Calculated properties

Compound & Space group & System & Theory & Remark & Result \\
\hline
wurtzite CoO(0001) with 5.7 bridging OH per nm² (a model of cobalt's native oxide) & - & reaction O-H* + Ru(EtCp)2 → O-Ru(EtCp)* + EtCpH (Ru(EtCp)2 = bis(ethylcyclopentadienyl)ruthenium) at a full inhibitor layer of butanethiol (bound by BuSH + OH* → C4H9S* + H2O; 5.7 per nm²), less one molecule per cell,, 1.40 nm² cell, gas at 10 Pa & transition-state theory on optB88-vdW//r2SCAN+rVV10 & not checked against measurements; a structure isn't fully relaxed; from a constrained structure, not a true saddle; this method nearly closes the oxide's gap; with estimated vibrations & decadic logarithm of the rate coefficient in s⁻¹ for reaction out of the adsorbed state at 250 °C -41.0 \\
clean (-111)-oriented monoclinic HfO$_{2}$ surface & - & Si atom (in C3H9Si; bonded to 3 C, and to O of the surface) of the adsorbed product of the step SiMe3Cl → SiMe3* + Cl*, surface coverage 0.76 nm⁻² & r2SCAN on r2SCAN+rVV10 geometries & the product may have lower forms & Bader effective charge of silicon in the ground state 2.90 e; q$_{Bader}$(Si) with the core hole (hole charge included) 2.21 e; ΔN$_{Bader}$ of the adsorbate (core-hole state minus ground state, overestimates charge transfer) 0.25 \\
Si-N hydrolysis step in acidic wet etching of SiCN (modeled by the Si(NH$_{2}$)$_{3}$-NHSi(CH$_{3}$)$_{3}$ cluster) with aqueous H$_{3}$O⁺ & - & 3 extra explicit H2O, [etchant] = 1 M, associative pathway & r2SCAN-D4/SMD//B3LYP-D4 & this method missed its lab check; in ωB97M-V/SMD it lies below a neighboring minimum, so is no barrier from that side & Gibbs free energy of the fourth transition state (H transfer) relative to the separated reactants at 25 °C -56.0 kJ mol⁻¹ \\
a parallel bilayer of GaS in AbbA BccB stacking & - & sites lettered from the bottom, anions in capitals & rev-vdW-DF2 with spin-orbit coupling & not checked against measurements & VBM relative to the vacuum level above (at 0.17 of the way from Γ to K) -6.145 eV; layer 1 contribution to the VBM (layers counted from the bottom) 49 %; layer 2 contribution to the VBM (layers counted from the bottom) 51 %; conduction band minimum at Γ relative to the top vacuum level -4.104 eV; CBM weight on layer 1 from the bottom 51 %; CBM weight on layer 2 from the bottom 49 % \\
gallium nitride & - & complex of As substituting for N and a N-site vacancy, charge 0, spin 1/2, about Cs symmetry, nucleus: Ga with 2 N at 1.96 to 1.97 Å, 1 As at 2.31 Å and 1 Ga at 2.61 Å, 3.15 Å from the atom with the most spin & HSE06 & the isotropic part lacks core polarization & ⁶⁹Ga A-tensor eigenvalue of least magnitude 1018 MHz; ⁶⁹Ga A-tensor eigenvalue of intermediate magnitude 1020 MHz; largest-magnitude principal value of the ⁶⁹Ga hyperfine tensor 1120 MHz \\
fluorine substituting for oxygen in amorphous InGaZnO$_{4}$ generated with a cooling rate of 3 K/ps & - & charge state +1, fluoride ion, bond lengths F–Ga 1.86 Å and F–Zn 2.08 Å & r2SCAN & a learned potential made the glass & harmonic wavenumber of the highest localised defect vibration (host immobilised) 442 cm^-1; Bader partial charge on that fluorine -0.78 e \\
atomic Si adsorbed on W(110) & - & - & r2SCAN+rVV10//rev-vdW-DF2 & the same calculation in rev-vdW-DF2 missed its lab check & formation energy referenced to gas-phase SiH$_{4}$ and H$_{2}$ -1.42 eV \\
interstitial O in amorphous In-Ga-Zn oxide (In:Ga:Zn = 1:1:2) & - & charge 0, as a peroxide ion, with O bonded to Ga at 1.90 Å, In at 2.47 Å, and O bonded to Ga at 1.89 Å, Zn at 2.03 Å & r2SCAN & a learned potential made the glass & O–O bond distance 1.483 Å; harmonic wavenumber of the highest localised defect vibration (host immobilised) 891 cm^-1; mean atoms-in-molecules (AIM) charge of that oxygen -0.72 e \\
freestanding 2H-phase WSe$_{2}$ monolayer with one W atom replaced by Nb under 2% in-plane biaxial compression & - & - & rev-vdW-DF2 & depends on the cell's size; a carrier spreads over the cell; such values missed their lab check & (0/-) defect level above the top of the valence band 0.43 eV; (0/-) defect level below the bottom of the conduction band 1.11 eV; (0/-1) charge transition level relative to the vacuum level -4.80 eV \\
anatase titanium dioxide & - & Mg interstitial & DD-RSH-CAM & a lower state may be missing; this method missed its lab check on levels & PL FWHM (300 K, hole capture, initial charge +1) 0.71 eV \\
0.25 ML O(fcc)/Ir(111)-(2×2) & - & surface Ir atom (bonded to 9 Ir, and to C of the adsorbate; 1.2 Å below the adsorbate-free surface's top heavy atom; one of 2 alike) beside reacted dicobalt hexacarbonyl tert-butylacetylene (split into C10H10Co2O4 (on Ir), CO (on Ir and O) and CO2 (with O from the slab, with no bond to the surface)), surface coverage 0.98 nm⁻² & r2SCAN on r2SCAN+rVV10 geometries & other products may be lower & Bader effective charge of iridium in the ground state 0.05 e; q$_{Bader}$(Ir) with the core hole (hole charge included) -0.12 e; range of initial-state Ir 4f7/2 core-level shifts among like atoms (max − min) 0.21 eV \\
Al(CH$_{3}$)$_{3}$Cl(a) → Al(CH$_{3}$)$_{3}$(a) + Cl(a) on NiAl(110)-Al/Ni & - & - & optB88-vdW//rev-vdW-DF2 & this method puts whole depositions too far uphill & Δ$_{r}$E for separately adsorbed species -0.14 eV \\
Si$_{3}$Ge (P-4m2) containing 1.5×10²¹ Al atoms/cm³ in place of 12.5% of the Ge atoms & - & ordered alloy, periodically repeated neutral dopants, lattice constants fixed at the undoped r2SCAN values, no SOC & TASK on r2SCAN geometries & not checked against measurements & impurity scattering potential for holes (rms matrix element times cell volume) at q = 0.81 Å⁻¹ and 0.34 eV from the valence band edge 99 eV Å³ \\
ZrN & Fm-3m & randomly placed N vacancies, 2.9 per 100 lattice sites, or 6% of the N sites & LDA on PBEsol geometries & - & density of states at the Fermi level 0.34 states/(eV atom) \\
reactant complex of the gas-phase abstraction Cu(dmap)2 + H → Cu(CH3N(CH2)CH2CH(CH3)O)(dmap) + H2 & - & singlet; dmap: 1-dimethylamino-2-propoxide & ωB97X-D3(BJ) & - & entropy difference ΔS vs. free reactants (298 K, 1 bar) -108.7 J/(mol K); length of the extra copper-hydrogen bond connecting the two reaction partners 1.42 Å; Mayer bond index of the additional Cu–H bond joining the two reactants 0.82; Hirshfeld fragment charge (first reactant) 0.05 e \\
surface step CHCHC(O)CHCHC* + O* → CCHCHC(O)CHC* + OH* on the (110) face of molybdenum & - & - & RPBE//rev-vdW-DF2 & not checked against measurements & Δ$_{r}$E for separately adsorbed species 0.91 eV \\
α-cristobalite SiO$_{2}$ (101) with silanol number α$_{OH}$ = 4.9 nm⁻² (single silanols) & - & C atom (in a molecule with no bond to the surface; bonded to 3 H and C; C-C 1.52 Å) of intact adsorbed Hf(NEtMe)4, surface coverage 0.61 nm⁻² & r2SCAN ΔSCF on r2SCAN+rVV10 geometries & its lab check passed, but had no case like this; at best metastable, as a reacted form is lower & binding energy E$_{b}$ of the carbon 1s level with respect to the vacuum level of the surface without adsorbates (calibrated to one measured line) 290.44 eV \\
aluminum antimonide & - & As substituting for Al, atoms exchanged with reservoirs of the pure elements & r2SCAN+rVV10 with HSE06 band edges & not checked against measurements & formation energy ΔE$_{f}$ with the Fermi level at the center of the bandgap 1.76 eV; thermodynamically stable charge state at E$_{F}$ = E$_{VBM}$ + E$_{g}$/2 0.00 e \\
wurtzite-structure AlN containing 12.5 at.% magnesium and 12.5 at.% tin relative to total cations & - & zero stress, single Al$_{36}$Mg$_{6}$Sn$_{6}$N$_{48}$ SQS, lowest-energy unconstrained switching path found, 48 f.u. reversed & PBEsol & not checked against measurements & ferroelectric switching barrier 72.8 meV per formula unit \\
amorphous In-Zn-O with In:Zn = 2:1 & - & O atom (neighbours Zn at 2.05 Å (which has 4 O), In at 2.05 Å (5 O), Zn at 2.07 Å (4 O), In at 2.28 Å (5 O); 2.5 Å from the defect) at an O vacancy (charge +2; the missing O was bonded to 1 In and 3 Zn; nearest metals Zn at 2.0 Å, Zn at 2.0 Å, Zn at 2.3 Å, In at 2.7 Å and In at 3.3 Å) & HSE06 on r2SCAN geometries & such values missed their lab check; a learned potential made the glass; the sign means little, as η is near 1 & ¹⁷O C_Q 2.50 MHz; asymmetry parameter of the nuclear quadrupole interaction 0.97 \\
fluorite-type nickel disilicide & - & complex of P substituting for Si and a Si-site vacancy, ground-state configuration along the migration path & r2SCAN & not checked against measurements & Ω$_{rel}$ -9.2 Å³ \\
oxygen vacancy near the a-Hf$_{0.5}$Zr$_{0.5}$O$_{2}$/a-SiO$_{2}$ interface & - & 0.3 Å into the amorphous Hf0.5Zr0.5O2 from interface 1, total charge +1, reaction: H in the O vacancy → the vacancy + H on a nearby anion & r2SCAN + transition-state theory with a kT/h prefactor & one path at one site in one model; not checked against measurements & log10 of the ZPE-corrected forward rate constant in s⁻¹ at 125 °C -13.9; log10 of the ZPE-corrected forward rate constant in s⁻¹ at 400 °C -2.7 \\
gas-phase dissociation GaMe2(SiH3) → GaMe2 + SiH3 & - & - & r2SCAN-D4//ωB97X-D3(BJ) & not checked against measurements & BDE at 0 K 2.78 eV \\
amorphous In-Ga-Zn oxide (In:Ga:Zn = 5:1:3) & - & Zn atom (bonded to 4 O; 3.84 Å from the defect) at interstitial H (charge +1; as a hydroxyl; nearest metals Zn at 2.3 Å, In at 2.6 Å, In at 2.7 Å, In at 2.8 Å and In at 2.9 Å) & LAK on r2SCAN geometries & such values missed their lab check; a learned potential made the glass; the sign means little, as η is near 1 & C_Q(⁶⁷Zn) 23.5 MHz \\